Mn<sub>3</sub>Sn in Fm-3m, uniaxially strained by -4.5% along [001] | PBEsol+DMFT (remark: not the ground state) | largest lasting moment of a d shell in the paramagnet 2.832 μB | largest instantaneous moment of a d shell 3.151 μB
SrNiS<sub>2</sub>O in Cmcm | PBEsol+DMFT | largest lasting moment of a d shell in the paramagnet 1.062 μB | largest instantaneous moment of a d shell 1.429 μB
LaV2Si2C in P4/mmm | PBEsol+DMFT | largest lasting moment of a d shell in the paramagnet 0.352 μB | largest instantaneous moment of a d shell 1.826 μB | mass enhancement of the quasiparticles 1.364
HfPdMn in I4mm | PBEsol+DMFT (remark: not the ground state) | largest lasting moment of a d shell in the paramagnet 3.353 μB | largest instantaneous moment of a d shell 3.539 μB
Zr3Ni in Pm-3n | PBEsol+DMFT | largest lasting moment of a d shell in the paramagnet 0.071 μB | largest instantaneous moment of a d shell 1.074 μB | mass enhancement of the quasiparticles 1.065
Ti<sub>2</sub>Cu<sub>3</sub>Ni in Cmmm | PBEsol+DMFT | largest lasting moment of a d shell in the paramagnet 0.367 μB | largest instantaneous moment of a d shell 1.701 μB | mass enhancement of the quasiparticles 1.286
MnCo5Ga4 in P4/mmm | PBEsol+DMFT | largest lasting moment of a d shell in the paramagnet 3.284 μB | largest instantaneous moment of a d shell 3.498 μB
MnAl3 in P42/mnm, -0.8% biaxial strain in the (001) plane | PBEsol+DMFT | largest lasting moment of a d shell in the paramagnet 0.783 μB | largest instantaneous moment of a d shell 1.989 μB | mass enhancement of the quasiparticles 1.807
TaMo3S7Se in P3m1 | PBEsol+DMFT | largest lasting moment of a d shell in the paramagnet 0.038 μB | largest instantaneous moment of a d shell 1.741 μB | mass enhancement of the quasiparticles 1.006
Co<sub>2</sub>S in Cmcm, +1.5% [001]/[100] shear strain | PBEsol+DMFT | largest lasting moment of a d shell in the paramagnet 0.324 μB | largest instantaneous moment of a d shell 1.503 μB | mass enhancement of the quasiparticles 1.643
Ca<sub>2</sub>NbN<sub>3</sub> in C2/c, -3% (010) biaxial strain, out-of-plane dimension fixed | PBEsol+DMFT | largest lasting moment of a d shell in the paramagnet 0.000 μB | largest instantaneous moment of a d shell 1.580 μB
La<sub>4</sub>PdPt<sub>3</sub>Si<sub>4</sub> in Cc | PBEsol+DMFT | largest lasting moment of a d shell in the paramagnet 0.018 μB | largest instantaneous moment of a d shell 0.741 μB | mass enhancement of the quasiparticles 1.001
Li<sub>2</sub>MoF<sub>6</sub> in P312, -0.5% biaxial strain parallel to (0001) | PBEsol+DMFT | largest lasting moment of a d shell in the paramagnet 1.869 μB | largest instantaneous moment of a d shell 2.095 μB
ZrTiGe in P-62m | PBEsol+DMFT | largest lasting moment of a d shell in the paramagnet 0.210 μB | largest instantaneous moment of a d shell 1.643 μB | mass enhancement of the quasiparticles 1.171
Mn<sub>4</sub>CuPdNi<sub>2</sub> in Cmmm, pressurized to 10 GPa | PBEsol+DMFT | largest lasting moment of a d shell in the paramagnet 2.651 μB | largest instantaneous moment of a d shell 3.075 μB
CuRuFeAl in F-43m | PBEsol+DMFT | largest lasting moment of a d shell in the paramagnet 2.099 μB | largest instantaneous moment of a d shell 2.458 μB